Simulation summary

* tetragonal ordered BaAg2Sn0.5Ge1.5 (P-4m2, no. 115): rVV10 DOS within ~0.4 eV of E_F 0.507 states/eV per atom